Relaxed structures from a DFT study of these cases:
- a 2-atom Mn cluster on TiN(111), with a full layer of F in the places of the next N
- a single Mn adatom on TiN(111), with a full layer of F in the places of the next N
- a 3-atom Mn cluster on TiN(111), with a full layer of F in the places of the next N
- a 4-atom Mn cluster on TiN(111), with a full layer of F in the places of the next N
- a 5-atom Mn cluster on TiN(111), with a full layer of F in the places of the next N
- a 6-atom Mn cluster on TiN(111), with a full layer of F in the places of the next N

They can include metastable forms and reference structures, such as a clean host or a free molecule. Learned potentials proposed many of the starting structures, and made any amorphous part.

A slab (F12Mn4N36O12Ti48, net moment 9 μB), relaxed in r2SCAN+rVV10 with the first 48 atoms held:
112
Lattice="10.3475 0 0 -5.1737 8.9612 0 0 0 27.9" pbc="T T F"
O 1.725 0 2
O 6.898 0 2
O -0.862 1.494 2
O 4.311 1.494 2
O 1.725 2.987 2
O 6.898 2.987 2
O -0.862 4.481 2
O 4.311 4.481 2
O -3.449 5.974 2
O 1.725 5.974 2
O -0.862 7.468 2
O 4.311 7.468 2
Ti 3.449 0 2.95
Ti 8.623 0 2.95
Ti 0.862 1.494 2.95
Ti 6.036 1.494 2.95
Ti -1.725 2.987 2.95
Ti 3.449 2.987 2.95
Ti 0.862 4.481 2.95
Ti 6.036 4.481 2.95
Ti -1.725 5.974 2.95
Ti 3.449 5.974 2.95
Ti -4.312 7.468 2.95
Ti 0.862 7.468 2.95
N 0 0 4.17
N 5.174 0 4.17
N 2.587 1.494 4.17
N 7.761 1.494 4.17
N 0 2.987 4.17
N 5.174 2.987 4.17
N -2.587 4.481 4.17
N 2.587 4.481 4.17
N 0 5.974 4.17
N 5.174 5.974 4.17
N -2.587 7.468 4.17
N 2.587 7.468 4.17
Ti 1.725 0 5.389
Ti 6.898 0 5.389
Ti -0.862 1.494 5.389
Ti 4.311 1.494 5.389
Ti 1.725 2.987 5.389
Ti 6.898 2.987 5.389
Ti -0.862 4.481 5.389
Ti 4.311 4.481 5.389
Ti -3.449 5.974 5.389
Ti 1.725 5.974 5.389
Ti -0.862 7.468 5.389
Ti 4.311 7.468 5.389
N 3.449 -0.001 6.625
N 8.623 0.001 6.626
N 0.864 1.495 6.628
N 6.038 1.493 6.625
N -1.725 2.986 6.622
N 3.447 2.987 6.626
N 0.862 4.481 6.625
N 6.035 4.481 6.627
N -1.727 5.976 6.626
N 3.449 5.974 6.622
N -4.309 7.466 6.626
N 0.863 7.469 6.628
Ti 5.169 0.003 7.87
Ti 2.592 1.487 7.878
Ti 7.765 1.495 7.875
Ti -0.005 2.99 7.873
Ti 5.171 2.981 7.874
Ti -2.585 4.478 7.868
Ti 2.586 4.484 7.867
Ti -0.003 5.976 7.875
Ti 5.168 5.976 7.874
Ti -2.585 7.475 7.878
Ti 2.593 7.466 7.874
Ti -5.169 8.959 7.87
N 6.899 0.003 9.098
N 4.311 1.494 9.076
N 9.476 1.496 9.083
N 1.726 2.987 9.099
N 6.903 2.986 9.079
N -0.859 4.472 9.06
N 4.31 4.489 9.078
N -3.448 5.981 9.1
N 1.729 5.969 9.078
N -0.867 7.469 9.095
N 4.305 7.465 9.064
N -3.442 8.959 9.1
Ti 3.463 0.013 10.157
Ti 0.839 1.494 10.156
Ti 6.029 1.519 10.162
Ti -1.722 3.005 10.172
Ti 3.476 3.002 10.158
Ti 0.845 4.493 10.171
Ti 6.033 4.468 10.17
Ti -1.698 5.935 10.159
Ti 3.452 5.983 10.172
Ti 0.869 7.443 10.16
Ti 5.998 7.469 10.157
Ti 3.458 8.95 10.164
F 7.757 1.483 11.432
F 0.007 2.978 11.444
F -2.591 4.491 11.449
F 2.587 4.473 11.427
F 5.181 5.977 11.443
F 2.572 1.532 11.501
F 5.175 2.985 11.464
F 0.001 5.985 11.464
F -2.597 7.432 11.481
F 2.579 7.48 11.454
F 10.331 0.005 11.562
F 0.041 8.958 11.552
Mn -2.487 7.559 13.741
Mn 2.692 1.381 13.759
Mn -0.228 8.946 13.754
Mn -4.842 8.954 13.767

A slab (F12Mn4N36O12Ti48, net moment 8.9 μB), relaxed in r2SCAN+rVV10 with the first 48 atoms held:
112
Lattice="10.3475 0 0 -5.1737 8.9612 0 0 0 27.9" pbc="T T F"
O 1.725 0 2
O 6.898 0 2
O -0.862 1.494 2
O 4.311 1.494 2
O 1.725 2.987 2
O 6.898 2.987 2
O -0.862 4.481 2
O 4.311 4.481 2
O -3.449 5.974 2
O 1.725 5.974 2
O -0.862 7.468 2
O 4.311 7.468 2
Ti 3.449 0 2.95
Ti 8.623 0 2.95
Ti 0.862 1.494 2.95
Ti 6.036 1.494 2.95
Ti -1.725 2.987 2.95
Ti 3.449 2.987 2.95
Ti 0.862 4.481 2.95
Ti 6.036 4.481 2.95
Ti -1.725 5.974 2.95
Ti 3.449 5.974 2.95
Ti -4.312 7.468 2.95
Ti 0.862 7.468 2.95
N 0 0 4.17
N 5.174 0 4.17
N 2.587 1.494 4.17
N 7.761 1.494 4.17
N 0 2.987 4.17
N 5.174 2.987 4.17
N -2.587 4.481 4.17
N 2.587 4.481 4.17
N 0 5.974 4.17
N 5.174 5.974 4.17
N -2.587 7.468 4.17
N 2.587 7.468 4.17
Ti 1.725 0 5.389
Ti 6.898 0 5.389
Ti -0.862 1.494 5.389
Ti 4.311 1.494 5.389
Ti 1.725 2.987 5.389
Ti 6.898 2.987 5.389
Ti -0.862 4.481 5.389
Ti 4.311 4.481 5.389
Ti -3.449 5.974 5.389
Ti 1.725 5.974 5.389
Ti -0.862 7.468 5.389
Ti 4.311 7.468 5.389
N 3.449 0 6.636
N 8.627 0 6.625
N 0.861 1.49 6.624
N 6.034 1.497 6.625
N -1.725 2.988 6.636
N 3.453 2.987 6.625
N 0.86 4.484 6.625
N 6.034 4.478 6.624
N -1.721 5.974 6.624
N 3.45 5.974 6.636
N -4.314 7.471 6.624
N 0.86 7.465 6.624
Ti 0.001 -0.001 7.87
Ti 2.579 1.504 7.872
Ti 7.753 1.484 7.871
Ti 0.013 2.988 7.871
Ti 5.175 2.989 7.869
Ti -2.593 4.492 7.87
Ti 2.582 4.469 7.872
Ti -0.001 5.974 7.87
Ti 5.187 5.974 7.869
Ti -2.593 7.457 7.869
Ti 2.581 7.48 7.871
Ti 0.013 8.96 7.872
N 6.899 0 9.018
N 1.724 2.987 9.018
N -3.45 5.973 9.006
N -0.851 1.475 9.101
N 4.322 1.512 9.102
N 6.883 2.993 9.113
N -0.861 4.498 9.114
N 4.324 4.471 9.113
N 1.703 5.975 9.101
N -0.859 7.452 9.112
N 4.325 7.478 9.114
N -3.465 8.956 9.112
Ti 3.459 0.018 10.158
Ti 6.074 1.433 10.182
Ti 0.9 1.554 10.182
Ti -1.712 2.965 10.156
Ti 3.377 2.99 10.182
Ti 0.897 4.419 10.181
Ti 6.068 4.537 10.177
Ti -1.793 5.98 10.179
Ti 3.424 5.974 10.157
Ti -4.273 7.411 10.179
Ti 0.896 7.531 10.182
Ti 3.378 8.96 10.181
F 5.181 2.999 11.374
F -0.014 5.975 11.374
F -5.166 8.949 11.373
F 5.142 0.001 11.474
F 2.603 1.467 11.474
F 7.777 1.521 11.475
F -0.031 2.987 11.474
F 2.602 4.509 11.475
F 2.603 7.441 11.474
F -2.536 4.394 11.589
F 5.073 5.975 11.59
F -2.536 7.556 11.597
Mn 7.702 4.562 13.691
Mn 5.274 5.964 13.692
Mn -2.642 7.371 13.698
Mn 6.89 5.958 15.698

A slab (F12Mn4N36O12Ti48, net moment 0.8 μB), relaxed in r2SCAN+rVV10 with the first 48 atoms held:
112
Lattice="10.3475 0 0 -5.1737 8.9612 0 0 0 27.9" pbc="T T F"
O 1.725 0 2
O 6.898 0 2
O -0.862 1.494 2
O 4.311 1.494 2
O 1.725 2.987 2
O 6.898 2.987 2
O -0.862 4.481 2
O 4.311 4.481 2
O -3.449 5.974 2
O 1.725 5.974 2
O -0.862 7.468 2
O 4.311 7.468 2
Ti 3.449 0 2.95
Ti 8.623 0 2.95
Ti 0.862 1.494 2.95
Ti 6.036 1.494 2.95
Ti -1.725 2.987 2.95
Ti 3.449 2.987 2.95
Ti 0.862 4.481 2.95
Ti 6.036 4.481 2.95
Ti -1.725 5.974 2.95
Ti 3.449 5.974 2.95
Ti -4.312 7.468 2.95
Ti 0.862 7.468 2.95
N 0 0 4.17
N 5.174 0 4.17
N 2.587 1.494 4.17
N 7.761 1.494 4.17
N 0 2.987 4.17
N 5.174 2.987 4.17
N -2.587 4.481 4.17
N 2.587 4.481 4.17
N 0 5.974 4.17
N 5.174 5.974 4.17
N -2.587 7.468 4.17
N 2.587 7.468 4.17
Ti 1.725 0 5.389
Ti 6.898 0 5.389
Ti -0.862 1.494 5.389
Ti 4.311 1.494 5.389
Ti 1.725 2.987 5.389
Ti 6.898 2.987 5.389
Ti -0.862 4.481 5.389
Ti 4.311 4.481 5.389
Ti -3.449 5.974 5.389
Ti 1.725 5.974 5.389
Ti -0.862 7.468 5.389
Ti 4.311 7.468 5.389
N 3.46 0.011 6.614
N 8.621 0.013 6.622
N 0.863 1.501 6.617
N 6.036 1.497 6.63
N 3.445 2.987 6.617
N 8.605 2.987 6.627
N 0.863 4.473 6.617
N 6.037 4.478 6.63
N -1.727 5.962 6.622
N 3.46 5.964 6.614
N -4.305 7.471 6.62
N 0.869 7.465 6.62
Ti 0.002 0.005 7.847
Ti -0.035 2.987 7.842
Ti 0.002 5.969 7.847
Ti -2.56 7.475 7.823
Ti 2.613 7.461 7.823
Ti 2.593 1.488 7.862
Ti 7.748 1.504 7.897
Ti 5.158 2.987 7.857
Ti 2.593 4.486 7.862
Ti 7.749 4.47 7.897
Ti 5.181 6 7.857
Ti 0.008 8.935 7.858
N 1.708 2.987 9.025
N 6.875 0.031 9.1
N 4.314 1.507 9.057
N 9.473 1.509 9.098
N -0.874 4.464 9.098
N 4.314 4.468 9.057
N 6.875 5.944 9.099
N 1.742 5.98 9.054
N 4.315 7.428 9.062
N -0.86 7.507 9.062
N -3.432 8.955 9.053
N 6.938 2.987 9.164
Ti -1.695 6.029 10.122
Ti 0.875 7.444 10.14
Ti -4.297 7.491 10.14
Ti 3.477 8.906 10.121
Ti 3.44 0.09 10.226
Ti 0.87 1.514 10.17
Ti 3.397 2.988 10.245
Ti 0.869 4.46 10.169
Ti 3.44 5.885 10.226
Ti 5.945 1.603 10.296
Ti 5.946 4.372 10.294
Ti -1.613 2.987 10.401
F 7.742 1.26 11.328
F -2.607 4.714 11.328
F -0.031 6.04 11.394
F 5.232 6.067 11.408
F -2.573 7.462 11.372
F 2.6 7.473 11.373
F 0.057 8.868 11.408
F 5.143 8.895 11.393
F 6.235 2.986 11.964
Mn 0.569 2.988 12.271
F -1.271 2.986 12.444
Mn 2.476 1.451 12.595
Mn 4.434 2.999 12.604
Mn 2.467 4.529 12.598
F 2.313 0.362 13.978
F 2.317 5.609 13.989

A slab (F12Mn4N36O12Ti48, net moment 8.6 μB), relaxed in RPBE with the first 48 atoms held:
112
Lattice="10.3475 0 0 -5.1737 8.9612 0 0 0 27.9" pbc="T T F"
O 1.725 0 2
O 6.898 0 2
O -0.862 1.494 2
O 4.311 1.494 2
O 1.725 2.987 2
O 6.898 2.987 2
O -0.862 4.481 2
O 4.311 4.481 2
O -3.449 5.974 2
O 1.725 5.974 2
O -0.862 7.468 2
O 4.311 7.468 2
Ti 3.449 0 2.95
Ti 8.623 0 2.95
Ti 0.862 1.494 2.95
Ti 6.036 1.494 2.95
Ti -1.725 2.987 2.95
Ti 3.449 2.987 2.95
Ti 0.862 4.481 2.95
Ti 6.036 4.481 2.95
Ti -1.725 5.974 2.95
Ti 3.449 5.974 2.95
Ti -4.312 7.468 2.95
Ti 0.862 7.468 2.95
N 0 0 4.17
N 5.174 0 4.17
N 2.587 1.494 4.17
N 7.761 1.494 4.17
N 0 2.987 4.17
N 5.174 2.987 4.17
N -2.587 4.481 4.17
N 2.587 4.481 4.17
N 0 5.974 4.17
N 5.174 5.974 4.17
N -2.587 7.468 4.17
N 2.587 7.468 4.17
Ti 1.725 0 5.389
Ti 6.898 0 5.389
Ti -0.862 1.494 5.389
Ti 4.311 1.494 5.389
Ti 1.725 2.987 5.389
Ti 6.898 2.987 5.389
Ti -0.862 4.481 5.389
Ti 4.311 4.481 5.389
Ti -3.449 5.974 5.389
Ti 1.725 5.974 5.389
Ti -0.862 7.468 5.389
Ti 4.311 7.468 5.389
N 8.622 0.003 6.658
N 0.862 1.494 6.668
N 6.039 1.495 6.658
N 3.447 2.991 6.658
N 8.621 2.983 6.659
N 0.864 4.481 6.659
N 6.036 4.481 6.668
N -1.726 5.976 6.658
N 3.448 5.973 6.659
N -4.308 7.468 6.658
N 0.863 7.467 6.668
N -1.727 8.959 6.658
Ti 5.168 0.011 7.912
Ti 2.597 1.498 7.924
Ti 7.761 1.488 7.93
Ti -0.006 2.997 7.923
Ti 5.165 2.98 7.924
Ti -2.575 4.481 7.917
Ti 2.587 4.48 7.921
Ti -0.01 5.967 7.926
Ti 5.168 5.985 7.923
Ti -2.583 7.465 7.929
Ti 2.598 7.472 7.925
Ti 5.168 8.951 7.917
N 4.312 1.494 9.101
N -0.862 4.48 9.105
N 4.312 7.468 9.105
N 6.905 0.009 9.18
N 9.474 1.493 9.18
N 1.73 2.998 9.179
N 6.897 2.97 9.186
N 4.299 4.481 9.18
N -3.444 5.984 9.178
N 1.726 5.972 9.186
N -0.873 7.465 9.181
N -3.435 8.953 9.185
Ti 3.482 0.047 10.27
Ti 0.858 1.497 10.271
Ti 5.98 1.488 10.275
Ti 3.477 2.938 10.275
Ti -1.694 3.039 10.277
Ti 0.805 4.471 10.277
Ti 6.036 4.488 10.271
Ti -1.702 5.919 10.276
Ti 3.484 6.021 10.277
Ti 0.861 7.472 10.267
Ti 5.975 7.465 10.277
Ti 3.483 8.912 10.277
F 7.749 1.486 11.532
F 2.587 4.479 11.525
F -2.575 7.476 11.533
F 0.01 0.013 11.613
F 2.582 1.482 11.619
F 0.007 2.972 11.618
F 5.185 2.991 11.613
F 7.743 4.479 11.613
F 0.01 6.002 11.614
F 5.181 5.961 11.617
F 2.557 7.474 11.621
F 0 8.945 11.838
Mn -0.219 8.944 13.977
Mn 4.336 1.517 15.913
Mn -1.514 7.853 15.883
Mn 2.839 0.479 17.779

A slab (F12Mn4N36O12Ti48, net moment 8.8 μB), relaxed in PBEsol with the first 48 atoms held:
112
Lattice="10.3475 0 0 -5.1737 8.9612 0 0 0 27.9" pbc="T T F"
O 1.725 0 2
O 6.898 0 2
O -0.862 1.494 2
O 4.311 1.494 2
O 1.725 2.987 2
O 6.898 2.987 2
O -0.862 4.481 2
O 4.311 4.481 2
O -3.449 5.974 2
O 1.725 5.974 2
O -0.862 7.468 2
O 4.311 7.468 2
Ti 3.449 0 2.95
Ti 8.623 0 2.95
Ti 0.862 1.494 2.95
Ti 6.036 1.494 2.95
Ti -1.725 2.987 2.95
Ti 3.449 2.987 2.95
Ti 0.862 4.481 2.95
Ti 6.036 4.481 2.95
Ti -1.725 5.974 2.95
Ti 3.449 5.974 2.95
Ti -4.312 7.468 2.95
Ti 0.862 7.468 2.95
N 0 0 4.17
N 5.174 0 4.17
N 2.587 1.494 4.17
N 7.761 1.494 4.17
N 0 2.987 4.17
N 5.174 2.987 4.17
N -2.587 4.481 4.17
N 2.587 4.481 4.17
N 0 5.974 4.17
N 5.174 5.974 4.17
N -2.587 7.468 4.17
N 2.587 7.468 4.17
Ti 1.725 0 5.389
Ti 6.898 0 5.389
Ti -0.862 1.494 5.389
Ti 4.311 1.494 5.389
Ti 1.725 2.987 5.389
Ti 6.898 2.987 5.389
Ti -0.862 4.481 5.389
Ti 4.311 4.481 5.389
Ti -3.449 5.974 5.389
Ti 1.725 5.974 5.389
Ti -0.862 7.468 5.389
Ti 4.311 7.468 5.389
N 3.45 0 6.614
N 8.624 0 6.613
N 0.864 1.494 6.614
N 6.036 1.493 6.614
N -1.725 2.987 6.611
N 3.448 2.986 6.613
N 0.862 4.482 6.613
N 6.035 4.48 6.614
N -1.726 5.976 6.613
N 3.449 5.974 6.611
N -4.309 7.467 6.613
N 0.863 7.469 6.614
Ti 5.173 0.001 7.849
Ti 7.764 1.492 7.849
Ti -0.003 2.989 7.847
Ti 5.17 2.982 7.85
Ti -2.587 4.48 7.845
Ti 2.585 4.481 7.845
Ti -0.004 5.978 7.85
Ti 5.17 5.974 7.848
Ti 2.591 7.469 7.849
Ti -5.169 8.96 7.846
Ti 2.59 1.492 7.852
Ti -2.584 7.47 7.853
N 9.481 1.493 9.049
N -0.86 4.477 9.04
N 4.312 4.484 9.045
N 4.307 7.469 9.044
N 1.727 0 9.07
N 6.896 0 9.059
N 4.311 1.492 9.059
N 1.727 2.986 9.056
N 6.899 2.986 9.05
N -3.447 5.976 9.057
N 1.726 5.974 9.05
N -0.864 7.469 9.064
Ti 3.45 0.004 10.112
Ti 0.844 1.508 10.113
Ti 6.041 1.511 10.121
Ti -1.72 2.994 10.124
Ti 3.463 3.006 10.119
Ti 0.857 4.482 10.124
Ti 6.034 4.478 10.124
Ti -1.71 5.949 10.119
Ti 3.454 5.974 10.124
Ti 0.871 7.45 10.121
Ti 6.014 7.453 10.113
Ti 3.442 8.958 10.117
F 2.568 1.53 11.45
F 7.765 1.488 11.398
F 0.001 2.987 11.399
F 5.177 2.986 11.404
F -2.588 4.485 11.396
F 2.587 4.478 11.39
F 0.003 5.976 11.404
F 5.175 5.974 11.399
F -2.606 7.432 11.444
F 2.589 7.473 11.404
F 10.332 0.001 11.491
F 0.052 8.959 11.544
Mn -0.533 8.948 13.615
Mn 0.428 0.005 13.705
Mn 2.627 1.342 13.777
Mn -2.559 7.609 13.769

A slab (F12Mn4N36O12Ti48, net moment 9 μB), relaxed in RPBE with the first 48 atoms held:
112
Lattice="10.3475 0 0 -5.1737 8.9612 0 0 0 27.9" pbc="T T F"
O 1.725 0 2
O 6.898 0 2
O -0.862 1.494 2
O 4.311 1.494 2
O 1.725 2.987 2
O 6.898 2.987 2
O -0.862 4.481 2
O 4.311 4.481 2
O -3.449 5.974 2
O 1.725 5.974 2
O -0.862 7.468 2
O 4.311 7.468 2
Ti 3.449 0 2.95
Ti 8.623 0 2.95
Ti 0.862 1.494 2.95
Ti 6.036 1.494 2.95
Ti -1.725 2.987 2.95
Ti 3.449 2.987 2.95
Ti 0.862 4.481 2.95
Ti 6.036 4.481 2.95
Ti -1.725 5.974 2.95
Ti 3.449 5.974 2.95
Ti -4.312 7.468 2.95
Ti 0.862 7.468 2.95
N 0 0 4.17
N 5.174 0 4.17
N 2.587 1.494 4.17
N 7.761 1.494 4.17
N 0 2.987 4.17
N 5.174 2.987 4.17
N -2.587 4.481 4.17
N 2.587 4.481 4.17
N 0 5.974 4.17
N 5.174 5.974 4.17
N -2.587 7.468 4.17
N 2.587 7.468 4.17
Ti 1.725 0 5.389
Ti 6.898 0 5.389
Ti -0.862 1.494 5.389
Ti 4.311 1.494 5.389
Ti 1.725 2.987 5.389
Ti 6.898 2.987 5.389
Ti -0.862 4.481 5.389
Ti 4.311 4.481 5.389
Ti -3.449 5.974 5.389
Ti 1.725 5.974 5.389
Ti -0.862 7.468 5.389
Ti 4.311 7.468 5.389
N 3.449 0 6.67
N 8.627 0.001 6.658
N 0.86 1.491 6.658
N 6.034 1.497 6.658
N -1.725 2.987 6.67
N 3.453 2.986 6.659
N 0.861 4.484 6.658
N 6.034 4.478 6.659
N -1.721 5.974 6.659
N 3.449 5.974 6.67
N -4.313 7.471 6.659
N 0.861 7.464 6.658
Ti 0 0 7.926
Ti 2.579 1.502 7.919
Ti 7.753 1.485 7.919
Ti 0.012 2.989 7.919
Ti 5.174 2.988 7.925
Ti -2.593 4.491 7.92
Ti 2.583 4.469 7.92
Ti 0 5.974 7.925
Ti 5.186 5.974 7.919
Ti -2.593 7.457 7.918
Ti 2.583 7.479 7.919
Ti 0.012 8.959 7.92
N 6.898 0 9.089
N 1.724 2.987 9.089
N -3.449 5.974 9.086
N -0.856 1.484 9.182
N 4.317 1.503 9.183
N 6.883 2.996 9.193
N -0.862 4.499 9.193
N 4.327 4.471 9.192
N 1.713 5.974 9.182
N -0.861 7.45 9.192
N 4.327 7.477 9.193
N -3.465 8.953 9.192
Ti 3.455 0.01 10.268
Ti 8.55 -0.001 10.277
Ti 6.074 1.431 10.277
Ti 0.9 1.556 10.277
Ti -1.718 2.975 10.267
Ti 3.376 2.989 10.277
Ti 0.898 4.417 10.277
Ti 6.069 4.539 10.283
Ti -1.793 5.977 10.283
Ti 3.435 5.974 10.268
Ti -4.275 7.41 10.284
Ti 0.898 7.532 10.277
F 5.179 2.997 11.524
F -0.011 5.975 11.524
F -5.168 8.952 11.524
F 5.151 0.003 11.626
F 2.6 1.476 11.626
F 7.774 1.512 11.627
F -0.022 2.985 11.626
F 2.596 4.502 11.627
F 2.596 7.447 11.626
F -2.55 4.418 11.792
F 5.101 5.975 11.792
F -2.55 7.531 11.795
Mn 7.694 4.592 13.988
Mn 5.304 5.973 13.988
Mn -2.654 7.352 13.991
Mn 6.896 5.969 15.966

A slab (F12Mn4N36O12Ti48, net moment 8.9 μB), relaxed in PBEsol with the first 48 atoms held:
112
Lattice="10.3475 0 0 -5.1737 8.9612 0 0 0 27.9" pbc="T T F"
O 1.725 0 2
O 6.898 0 2
O -0.862 1.494 2
O 4.311 1.494 2
O 1.725 2.987 2
O 6.898 2.987 2
O -0.862 4.481 2
O 4.311 4.481 2
O -3.449 5.974 2
O 1.725 5.974 2
O -0.862 7.468 2
O 4.311 7.468 2
Ti 3.449 0 2.95
Ti 8.623 0 2.95
Ti 0.862 1.494 2.95
Ti 6.036 1.494 2.95
Ti -1.725 2.987 2.95
Ti 3.449 2.987 2.95
Ti 0.862 4.481 2.95
Ti 6.036 4.481 2.95
Ti -1.725 5.974 2.95
Ti 3.449 5.974 2.95
Ti -4.312 7.468 2.95
Ti 0.862 7.468 2.95
N 0 0 4.17
N 5.174 0 4.17
N 2.587 1.494 4.17
N 7.761 1.494 4.17
N 0 2.987 4.17
N 5.174 2.987 4.17
N -2.587 4.481 4.17
N 2.587 4.481 4.17
N 0 5.974 4.17
N 5.174 5.974 4.17
N -2.587 7.468 4.17
N 2.587 7.468 4.17
Ti 1.725 0 5.389
Ti 6.898 0 5.389
Ti -0.862 1.494 5.389
Ti 4.311 1.494 5.389
Ti 1.725 2.987 5.389
Ti 6.898 2.987 5.389
Ti -0.862 4.481 5.389
Ti 4.311 4.481 5.389
Ti -3.449 5.974 5.389
Ti 1.725 5.974 5.389
Ti -0.862 7.468 5.389
Ti 4.311 7.468 5.389
N 8.623 0.001 6.611
N 0.861 1.494 6.612
N 6.035 1.493 6.611
N -1.726 2.99 6.614
N 3.449 2.986 6.612
N 0.863 4.482 6.611
N 6.036 4.481 6.614
N -1.725 5.974 6.614
N 3.452 5.974 6.614
N -4.311 7.468 6.614
N 0.863 7.467 6.612
N -1.726 8.958 6.614
Ti 0 0.001 7.847
Ti 2.583 1.493 7.846
Ti 7.756 1.495 7.846
Ti 0.001 2.992 7.846
Ti 5.173 2.986 7.848
Ti 2.59 4.478 7.846
Ti 0.001 5.974 7.847
Ti 2.591 7.471 7.846
Ti 0.001 8.957 7.846
Ti -2.592 4.49 7.855
Ti 5.184 5.974 7.855
Ti -2.592 7.459 7.855
N 6.898 0 9.041
N -0.857 1.485 9.044
N 4.317 1.503 9.042
N 1.725 2.987 9.041
N 1.715 5.974 9.044
N 6.9 2.99 9.059
N -0.865 4.481 9.057
N 4.313 4.484 9.059
N -3.449 5.975 9.083
N -0.866 7.468 9.059
N 4.313 7.465 9.057
N -3.448 8.958 9.059
Ti 3.468 0.034 10.112
Ti 8.61 -0.001 10.123
Ti 0.869 1.505 10.123
Ti 6.042 1.483 10.123
Ti -1.706 2.956 10.112
Ti 3.437 2.987 10.123
Ti 0.868 4.47 10.123
Ti 6.024 4.459 10.114
Ti -1.698 5.972 10.114
Ti 3.413 5.975 10.112
Ti 0.868 7.479 10.123
Ti 6.021 7.49 10.114
F 0.001 -0.001 11.394
F 5.17 0.003 11.399
F 2.591 1.492 11.399
F 7.765 1.496 11.398
F -0.003 2.985 11.399
F 5.175 2.989 11.394
F 2.587 4.485 11.398
F -0.001 5.974 11.394
F 2.586 7.463 11.399
F -2.544 4.405 11.523
F 5.087 5.974 11.523
F -2.543 7.543 11.52
Mn -2.683 4.651 13.581
Mn 5.369 5.976 13.58
Mn -2.683 7.302 13.578
Mn -3.447 5.979 15.446

A slab (F12Mn5N36O12Ti48, net moment 4.1 μB), relaxed in r2SCAN+rVV10 with the first 48 atoms held:
113
Lattice="10.3475 0 0 -5.1737 8.9612 0 0 0 27.9" pbc="T T F"
O 1.725 0 2
O 6.898 0 2
O -0.862 1.494 2
O 4.311 1.494 2
O 1.725 2.987 2
O 6.898 2.987 2
O -0.862 4.481 2
O 4.311 4.481 2
O -3.449 5.974 2
O 1.725 5.974 2
O -0.862 7.468 2
O 4.311 7.468 2
Ti 3.449 0 2.95
Ti 8.623 0 2.95
Ti 0.862 1.494 2.95
Ti 6.036 1.494 2.95
Ti -1.725 2.987 2.95
Ti 3.449 2.987 2.95
Ti 0.862 4.481 2.95
Ti 6.036 4.481 2.95
Ti -1.725 5.974 2.95
Ti 3.449 5.974 2.95
Ti -4.312 7.468 2.95
Ti 0.862 7.468 2.95
N 0 0 4.17
N 5.174 0 4.17
N 2.587 1.494 4.17
N 7.761 1.494 4.17
N 0 2.987 4.17
N 5.174 2.987 4.17
N -2.587 4.481 4.17
N 2.587 4.481 4.17
N 0 5.974 4.17
N 5.174 5.974 4.17
N -2.587 7.468 4.17
N 2.587 7.468 4.17
Ti 1.725 0 5.389
Ti 6.898 0 5.389
Ti -0.862 1.494 5.389
Ti 4.311 1.494 5.389
Ti 1.725 2.987 5.389
Ti 6.898 2.987 5.389
Ti -0.862 4.481 5.389
Ti 4.311 4.481 5.389
Ti -3.449 5.974 5.389
Ti 1.725 5.974 5.389
Ti -0.862 7.468 5.389
Ti 4.311 7.468 5.389
N 3.448 0.005 6.623
N 8.623 -0.001 6.62
N 0.867 1.495 6.623
N 6.038 1.497 6.634
N -1.726 2.992 6.623
N 3.449 2.987 6.62
N 0.865 4.484 6.634
N 6.041 4.482 6.623
N -1.725 5.974 6.62
N 3.448 5.979 6.624
N -4.31 7.471 6.634
N 0.868 7.469 6.623
Ti 10.339 0.012 7.869
Ti 2.591 1.499 7.869
Ti 7.774 1.494 7.87
Ti -0.004 2.978 7.867
Ti 5.165 3 7.868
Ti -2.584 4.485 7.868
Ti 2.602 4.481 7.87
Ti -0.007 5.986 7.869
Ti 5.167 5.965 7.868
Ti -2.572 7.466 7.869
Ti 2.59 7.472 7.869
Ti -0.007 8.953 7.868
N 9.484 1.492 9.02
N 4.311 4.481 9.015
N -0.862 7.466 9.02
N 1.736 0.02 9.106
N 4.298 1.501 9.108
N 1.74 2.979 9.107
N 6.902 3.002 9.116
N -0.884 4.484 9.098
N 1.736 5.985 9.117
N 6.904 5.961 9.107
N 4.297 7.467 9.109
N 1.737 8.946 9.098
Ti 8.658 0.057 10.178
Ti 0.793 1.506 10.178
Ti 6.044 1.469 10.156
Ti -1.681 2.931 10.178
Ti 3.477 3.039 10.17
Ti 0.837 4.474 10.157
Ti 5.976 4.493 10.171
Ti 3.49 5.925 10.179
Ti -1.693 6.033 10.177
Ti -4.303 7.482 10.156
Ti 0.793 7.477 10.18
Ti -1.679 8.907 10.178
F 2.596 1.505 11.372
F 7.749 4.481 11.373
F 2.59 7.467 11.364
F 5.19 0.033 11.486
F 7.731 1.503 11.467
F 0.017 3.016 11.484
F 0.018 5.953 11.464
F -2.613 7.476 11.465
F -5.151 8.943 11.464
F 5.23 2.91 11.59
F 2.493 4.472 11.553
F 5.242 6.054 11.57
Mn 5.079 3.152 13.694
Mn 2.685 4.549 13.773
Mn 5.063 5.924 13.782
Mn 3.113 6.542 15.391
Mn 4.427 4.264 15.954
